First-principles data

crystal	symmetry	method	remark	⟨d_NN⟩ (Ge site, 2-fold coordination) [Å]
LaYGe2	Amm2	DFT (r2SCAN)	doubtful: two programs disagree under PBEsol	2.702